Simulation summary

At the PBEsol level, rocksalt hafnium(IV) carbide (Fm-3m) shows a K0 of 256 GPa. In the lab, HfC (Fm-3m) shows a bulk modulus of 241 GPa (298 K).